Relaxed structures from a DFT study of Mg on In's site at the P core of the 30° Shockley partial in InP (F-43m)

They can include metastable forms and reference structures, such as a clean host or a free molecule. Learned potentials proposed many of the starting structures, and made any amorphous part.

The defect in the dipole's cell (In287MgP288, charge +1), relaxed in r2SCAN:
576
Lattice="22.3452 -20.4671 0.9988 21.172 20.4671 -0.9253 0 0 16.707" pbc="T T T"
P 13.007 9.789 -0.405
P 27.513 9.781 -0.253
In 15.432 10.629 -0.282
In 29.91 10.646 -0.344
P 15.465 13.198 -0.265
P 17.892 6.383 -0.228
P 25.141 6.373 -0.189
In 20.307 7.223 -0.19
In 27.539 7.232 -0.241
P 20.284 9.781 -0.211
In 22.695 10.628 -0.203
P 22.7 13.184 -0.169
In 17.892 14.039 -0.184
In 25.107 14.038 -0.2
P 22.806 2.965 -0.1
In 25.202 3.821 -0.117
P 17.963 16.601 -0.098
P 25.134 16.591 -0.122
In 20.391 17.469 -0.071
In 15.824 0.416 0.028
In 22.939 0.413 0.035
P 18.291 -3.828 0.212
In 20.695 -2.982 0.176
P 13.5 -0.457 0.204
In 13.549 -2.986 0.298
In 27.979 -3 0.262
P 30.524 -7.239 0.401
P 32.977 -3.764 0.404
In 11.179 -6.549 0.486
In 32.945 -6.354 0.498
P 11.235 -4.043 0.502
P 8.742 -7.285 0.618
In 6.355 -2.999 0.738
In 35.418 -2.936 0.835
P 6.384 -0.441 0.862
In 4.059 0.469 0.98
P 42.938 -0.437 1.076
In 40.546 0.428 1.133
P 35.588 -0.387 1.216
P 4.409 3.002 1.237
In 6.872 3.816 1.305
P 6.925 6.38 1.419
In 35.926 3.905 1.509
P 35.972 6.447 1.552
In 9.364 7.196 1.616
P 10.019 -0.618 1.652
P 11.866 2.901 1.682
P 33.521 3.132 1.698
In 31.135 7.308 1.719
P 31.131 9.843 1.734
In 11.794 10.657 1.667
In 14.248 3.81 1.827
P 14.244 6.379 1.759
P 28.759 6.392 1.839
In 16.662 7.222 1.848
P 16.654 9.786 1.815
In 26.308 10.632 1.843
In 28.808 3.839 1.922
P 21.522 6.375 1.907
In 23.929 7.224 1.9
P 23.903 9.779 1.883
In 19.072 10.629 1.875
P 19.093 13.19 1.907
P 26.306 13.184 1.874
In 21.509 14.044 1.927
P 31.26 -0.46 2.034
P 19.179 2.973 1.957
P 26.421 2.968 1.975
In 21.585 3.819 1.978
P 21.568 16.602 2.013
In 23.983 17.469 1.991
P 24.166 -0.446 2.13
In 19.334 0.423 2.144
In 26.553 0.416 2.114
In 21.94 -16.618 2.237
P 16.939 -0.422 2.191
Mg 12.241 0.438 2.174
P 19.526 -17.483 2.279
P 22.006 -14.061 2.328
In 24.426 -13.214 2.337
In 21.99 -6.392 2.343
P 21.923 -3.838 2.27
In 17.089 -2.97 2.304
In 24.331 -2.998 2.282
In 33.499 0.667 2.328
In 17.207 -13.18 2.391
P 24.443 -10.654 2.371
P 17.202 -10.633 2.423
In 19.612 -9.787 2.374
In 26.866 -9.817 2.419
P 26.852 -7.255 2.391
P 19.58 -7.235 2.36
In 14.751 -6.382 2.449
P 14.699 -3.837 2.416
P 29.225 -3.849 2.374
In 31.639 -2.97 2.418
In 29.272 -6.412 2.469
In 9.965 -3.061 2.473
P 31.726 -10.69 2.564
In 12.375 -9.801 2.567
P 12.358 -7.261 2.61
P 34.164 -7.228 2.609
In 7.535 -6.43 2.715
In 36.597 -6.409 2.815
P 7.565 -3.887 2.774
In 7.866 0.396 2.778
P 36.661 -3.842 2.897
In 39.11 -3.012 2.997
P 2.969 -0.439 3.087
In 0.585 0.436 3.136
P 39.359 -0.459 3.207
In 36.977 0.385 3.29
P 8.138 2.911 3.374
P 37.1 2.963 3.549
In 10.607 3.714 3.704
P 10.581 6.307 3.729
In 34.776 7.286 3.657
In 32.375 3.999 3.818
P 32.349 6.52 3.8
In 12.997 7.2 3.828
P 13.006 9.78 3.773
In 29.922 10.669 3.835
P 17.882 6.369 3.948
In 27.549 7.244 3.93
P 27.524 9.795 3.922
In 15.43 10.625 3.894
P 15.459 13.193 3.911
P 15.508 2.958 3.953
P 30.04 2.97 3.986
In 17.926 3.805 4.023
P 25.15 6.379 3.987
In 20.297 7.218 3.987
P 20.284 9.779 3.966
In 22.697 10.633 3.973
P 22.715 13.193 4.007
In 17.885 14.033 3.997
In 25.125 14.055 3.975
P 22.814 2.969 4.075
In 25.21 3.825 4.056
P 17.95 16.594 4.089
P 25.192 16.615 4.054
In 20.374 17.46 4.111
P 27.742 -0.455 4.228
P 20.584 -0.436 4.219
In 15.612 0.402 4.244
In 22.973 0.419 4.213
In 30.123 0.396 4.166
P 23.131 -17.475 4.321
In 25.558 -16.616 4.331
In 18.324 -16.618 4.377
P 25.631 -14.058 4.429
In 20.804 -13.203 4.422
P 23.206 -7.243 4.438
P 25.56 -3.85 4.388
P 18.315 -3.836 4.384
In 20.713 -2.987 4.354
In 27.973 -3.002 4.434
P 13.196 -0.449 4.365
P 18.393 -14.06 4.463
In 28.06 -13.219 4.498
P 28.091 -10.653 4.518
P 20.813 -10.646 4.459
In 16.005 -9.786 4.522
In 23.229 -9.801 4.456
P 15.974 -7.241 4.518
In 18.376 -6.386 4.451
In 25.624 -6.408 4.467
In 13.482 -2.959 4.498
P 13.604 -10.646 4.619
In 30.519 -9.808 4.632
P 30.531 -7.23 4.573
P 32.988 -3.736 4.554
In 11.114 -6.34 4.668
In 32.949 -6.329 4.665
P 11.06 -3.763 4.684
P 8.734 -7.253 4.796
In 6.441 -2.997 4.901
In 35.458 -2.984 4.994
P 6.738 -0.439 4.982
In 4.298 0.425 5.125
In 33.599 0.66 5.137
P 42.89 -0.447 5.27
In 40.514 0.432 5.33
P 35.843 -0.473 5.426
P 4.446 2.98 5.403
In 6.895 3.804 5.45
P 6.933 6.371 5.582
In 35.963 3.916 5.65
P 35.986 6.456 5.728
In 9.366 7.196 5.784
In 11.793 10.658 5.839
P 11.837 2.87 5.913
P 33.579 3.107 5.87
P 14.227 6.352 5.941
In 31.135 7.31 5.902
P 31.13 9.845 5.915
In 14.262 3.78 6.019
In 28.811 3.839 6.047
P 28.76 6.394 6.012
In 16.65 7.208 6.022
P 16.647 9.774 5.991
In 26.307 10.628 6.017
P 19.182 2.975 6.125
P 26.425 2.97 6.15
In 21.588 3.821 6.148
P 21.523 6.376 6.08
In 23.93 7.224 6.072
P 23.901 9.778 6.059
In 19.068 10.622 6.051
P 19.093 13.185 6.083
P 26.3 13.179 6.056
In 21.51 14.043 6.1
P 31.498 -0.376 6.245
P 21.573 16.602 6.183
In 23.988 17.479 6.151
P 16.97 -0.434 6.283
P 24.169 -0.443 6.325
In 19.357 0.424 6.278
In 26.556 0.419 6.305
In 21.934 -16.612 6.414
P 19.52 -17.479 6.451
P 22.005 -14.056 6.504
In 24.422 -13.2 6.513
P 24.447 -10.642 6.547
P 19.583 -7.231 6.544
In 21.994 -6.39 6.524
P 14.714 -3.863 6.547
P 21.927 -3.836 6.456
P 29.259 -3.822 6.539
In 17.098 -2.982 6.461
In 24.336 -2.995 6.462
In 17.219 -13.174 6.563
P 17.207 -10.627 6.607
In 19.617 -9.784 6.554
In 26.871 -9.804 6.597
P 26.866 -7.24 6.566
In 14.761 -6.407 6.609
In 29.288 -6.39 6.639
In 31.674 -2.918 6.573
In 12.148 0.376 6.553
P 31.726 -10.691 6.738
In 12.375 -9.808 6.696
P 12.359 -7.268 6.695
P 34.161 -7.226 6.778
In 7.53 -6.445 6.905
In 9.936 -3.095 6.911
In 36.6 -6.428 6.999
P 7.533 -3.902 6.995
P 36.663 -3.863 7.087
In 39.105 -3.01 7.185
P 2.999 -0.426 7.18
In 7.694 0.436 7.217
In 0.605 0.436 7.268
P 39.356 -0.456 7.429
In 37 0.464 7.488
P 8.092 2.959 7.573
P 9.95 -0.625 7.741
P 37.123 3.01 7.723
In 34.772 7.31 7.82
In 10.569 3.728 7.929
In 32.358 3.945 7.933
P 10.574 6.314 7.904
P 13.005 9.782 7.947
P 32.363 6.479 7.969
In 12.995 7.203 8.006
In 29.909 10.646 8.017
P 15.55 2.971 8.137
P 17.89 6.386 8.124
In 27.54 7.233 8.101
P 20.282 9.782 8.143
P 27.513 9.782 8.099
In 15.432 10.62 8.074
In 22.694 10.629 8.149
P 15.465 13.189 8.095
P 30.015 3.007 8.156
In 17.958 3.831 8.197
In 25.203 3.824 8.225
P 25.141 6.376 8.164
In 20.305 7.225 8.162
P 22.7 13.185 8.185
In 17.892 14.035 8.175
In 25.107 14.038 8.152
P 25.133 16.592 8.233
In 30.189 0.463 8.273
P 22.807 2.968 8.25
P 17.963 16.598 8.267
In 20.393 17.467 8.289
P 20.544 -0.43 8.403
P 27.818 -0.44 8.39
In 15.86 0.436 8.392
In 22.945 0.416 8.393
P 23.138 -17.475 8.489
In 25.568 -16.618 8.49
In 20.702 -2.981 8.531
P 13.526 -0.479 8.524
In 18.358 -16.604 8.558
P 18.402 -14.051 8.64
P 25.632 -14.059 8.595
In 20.814 -13.197 8.601
P 20.823 -10.641 8.636
In 23.237 -9.794 8.634
P 23.219 -7.237 8.615
In 18.366 -6.381 8.63
In 25.636 -6.397 8.642
P 18.298 -3.828 8.565
P 25.583 -3.837 8.563
In 27.999 -2.994 8.599
In 28.065 -13.231 8.664
P 28.09 -10.661 8.692
In 15.993 -9.781 8.7
P 15.959 -7.233 8.704
P 30.525 -7.235 8.749
P 32.967 -3.756 8.727
In 13.555 -3.031 8.656
P 13.578 -10.612 8.794
In 30.516 -9.816 8.807
In 11.18 -6.558 8.837
In 32.945 -6.352 8.839
P 11.229 -4.047 8.85
P 8.741 -7.283 8.975
In 6.353 -3.004 9.088
In 35.418 -3.022 9.158
P 6.397 -0.443 9.217
In 4.065 0.467 9.338
P 42.949 -0.44 9.449
P 35.72 -0.455 9.529
In 40.562 0.431 9.515
P 4.409 3.002 9.592
In 6.868 3.825 9.653
In 35.993 3.938 9.821
P 6.922 6.384 9.772
In 33.554 0.677 9.932
P 35.98 6.467 9.893
P 9.978 -0.638 9.986
P 33.571 3.158 10.047
In 9.363 7.191 9.968
In 11.794 10.652 10.017
P 11.889 2.918 10.072
P 14.241 6.377 10.115
In 31.146 7.291 10.068
P 31.136 9.83 10.091
In 14.3 3.815 10.195
In 28.792 3.856 10.232
P 28.76 6.403 10.189
In 16.663 7.221 10.204
In 23.927 7.228 10.25
P 16.652 9.783 10.174
P 23.902 9.782 10.236
In 19.072 10.627 10.231
In 26.308 10.633 10.194
P 26.306 13.186 10.227
P 19.18 2.975 10.308
P 26.418 2.97 10.322
In 21.586 3.823 10.327
P 21.521 6.378 10.258
P 19.093 13.188 10.264
In 21.51 14.041 10.283
In 23.984 17.468 10.348
P 31.391 -0.433 10.449
P 21.569 16.6 10.372
P 16.951 -0.426 10.545
P 24.193 -0.44 10.481
In 12.246 0.409 10.518
In 19.346 0.426 10.495
In 26.584 0.421 10.457
P 19.535 -17.478 10.636
In 21.951 -16.614 10.593
P 21.935 -3.834 10.623
In 24.344 -2.993 10.634
P 22.009 -14.057 10.682
In 17.223 -13.173 10.737
In 24.429 -13.208 10.69
P 24.448 -10.648 10.724
In 19.619 -9.783 10.726
P 19.588 -7.232 10.713
P 26.862 -7.242 10.743
In 21.998 -6.388 10.696
P 29.251 -3.828 10.722
In 17.101 -2.977 10.658
P 17.208 -10.628 10.776
In 26.87 -9.807 10.771
In 14.754 -6.395 10.805
In 29.284 -6.399 10.818
P 14.709 -3.844 10.774
In 9.969 -3.099 10.834
In 31.68 -2.995 10.778
P 31.725 -10.694 10.915
In 12.377 -9.806 10.917
P 12.358 -7.263 10.964
P 34.16 -7.231 10.956
In 7.536 -6.43 11.07
P 7.562 -3.883 11.128
In 36.596 -6.42 11.173
In 7.828 0.427 11.152
P 36.648 -3.845 11.258
In 39.098 -3.013 11.353
P 2.974 -0.439 11.446
In 0.59 0.436 11.503
P 39.297 -0.448 11.571
In 36.943 0.482 11.647
P 8.137 2.928 11.728
P 37.107 3.021 11.905
In 34.783 7.279 12.008
In 10.601 3.714 12.109
P 10.583 6.304 12.08
P 32.363 6.474 12.148
P 13.005 9.78 12.126
In 32.324 3.95 12.156
In 13 7.2 12.188
In 29.924 10.668 12.185
P 15.523 2.968 12.324
P 29.989 3.005 12.338
P 17.885 6.372 12.305
P 25.146 6.384 12.337
In 20.301 7.22 12.342
In 27.542 7.25 12.279
P 20.285 9.779 12.32
P 27.524 9.8 12.274
In 15.429 10.628 12.252
In 22.698 10.633 12.328
P 15.455 13.199 12.274
In 25.127 14.054 12.33
P 22.81 2.971 12.423
In 17.945 3.812 12.383
In 25.202 3.832 12.401
P 22.717 13.192 12.361
In 17.883 14.036 12.351
P 17.942 16.6 12.442
P 25.194 16.614 12.409
In 30.14 0.471 12.513
In 20.37 17.461 12.465
P 27.784 -0.451 12.574
P 20.588 -0.437 12.568
In 15.654 0.42 12.597
In 22.973 0.42 12.553
P 23.133 -17.474 12.68
In 18.357 -16.602 12.735
In 25.56 -16.614 12.687
P 18.32 -3.84 12.738
P 25.574 -3.842 12.742
In 20.718 -2.988 12.706
P 13.216 -0.425 12.745
P 25.628 -14.057 12.783
P 18.395 -14.048 12.819
In 20.81 -13.196 12.777
P 20.817 -10.64 12.814
In 23.233 -9.796 12.81
P 23.212 -7.238 12.792
In 18.378 -6.39 12.804
In 25.631 -6.402 12.821
In 13.478 -2.972 12.842
In 27.991 -3.004 12.788
In 28.056 -13.218 12.852
P 28.087 -10.652 12.87
In 16.004 -9.792 12.876
P 15.976 -7.247 12.875
P 30.523 -7.232 12.928
P 32.97 -3.766 12.927
P 13.601 -10.654 12.971
In 30.514 -9.811 12.982
In 32.946 -6.363 13.024
In 11.117 -6.345 13.027
P 11.059 -3.76 13.048
P 8.736 -7.252 13.15
In 6.442 -2.996 13.261
In 35.42 -3.01 13.348
P 6.737 -0.438 13.347
In 4.297 0.427 13.484
P 42.861 -0.444 13.622
P 35.695 -0.44 13.716
In 40.48 0.437 13.689
P 4.447 2.982 13.758
In 6.893 3.81 13.819
P 6.932 6.377 13.933
In 35.984 3.933 14.029
P 35.976 6.464 14.092
In 9.363 7.206 14.133
In 33.536 0.678 14.241
P 33.559 3.162 14.245
In 31.137 7.299 14.247
In 11.795 10.657 14.196
P 11.837 2.881 14.285
P 14.228 6.354 14.299
P 16.648 9.776 14.346
P 31.132 9.835 14.259
In 14.267 3.782 14.392
In 28.774 3.862 14.43
P 21.524 6.375 14.435
P 28.752 6.407 14.364
In 16.651 7.209 14.38
In 23.93 7.224 14.428
P 23.902 9.777 14.413
In 19.069 10.623 14.405
In 26.306 10.627 14.372
P 19.094 13.185 14.434
P 26.3 13.177 14.41
P 19.187 2.975 14.485
P 26.402 2.969 14.497
In 21.592 3.821 14.505
In 21.511 14.042 14.453
P 21.574 16.602 14.533
In 23.988 17.478 14.504
P 16.976 -0.436 14.636
P 31.363 -0.446 14.634
In 19.361 0.424 14.629
In 26.539 0.419 14.638
P 24.156 -0.447 14.663
P 19.515 -17.478 14.816
In 21.934 -16.611 14.772
P 21.926 -3.838 14.809
In 17.095 -2.985 14.811
In 24.334 -2.998 14.815
P 22.001 -14.056 14.86
In 17.218 -13.173 14.924
In 24.42 -13.201 14.869
P 24.444 -10.644 14.901
In 19.615 -9.785 14.908
P 19.581 -7.233 14.898
P 26.859 -7.245 14.922
In 21.992 -6.392 14.878
P 14.707 -3.855 14.898
P 29.243 -3.833 14.907
P 17.203 -10.627 14.963
In 26.868 -9.809 14.953
In 14.758 -6.4 14.96
In 29.281 -6.405 15.002
In 31.673 -3.005 14.978
In 12.119 0.398 14.973
P 31.725 -10.683 15.086
In 12.375 -9.812 15.052
P 12.36 -7.272 15.052
P 34.161 -7.229 15.14
In 7.53 -6.445 15.26
In 9.932 -3.087 15.284
In 36.592 -6.404 15.356
P 7.532 -3.904 15.351
P 36.637 -3.83 15.452
In 39.089 -3.007 15.536
P 2.991 -0.426 15.53
In 0.599 0.437 15.611
In 7.694 0.445 15.584
P 39.273 -0.445 15.765
In 36.902 0.463 15.893
P 8.102 2.969 15.928
P 9.931 -0.627 16.116
P 37.097 3.01 16.101
P 10.57 6.341 16.247
In 34.765 7.306 16.199
In 10.58 3.761 16.313
P 32.349 6.489 16.322
In 32.319 3.959 16.365
In 12.995 7.21 16.365
P 15.549 2.965 16.498
P 29.98 3.004 16.508
In 17.951 3.827 16.554
P 27.739 -0.453 16.731
In 30.095 0.463 16.681
P 23.138 -17.476 16.843
In 25.567 -16.617 16.845
P 20.538 -0.431 16.756
In 18.339 -16.607 16.92
P 25.632 -14.06 16.948
P 25.566 -3.848 16.918
P 18.393 -14.054 16.999
In 20.806 -13.201 16.958
In 28.066 -13.233 17.022
P 28.09 -10.664 17.046
P 20.817 -10.645 16.991
In 23.232 -9.8 16.99
P 23.21 -7.244 16.97
In 18.361 -6.38 16.984
In 25.626 -6.406 16.999
In 15.988 -9.779 17.057
P 15.954 -7.23 17.056
P 13.575 -10.615 17.151
In 30.516 -9.818 17.162
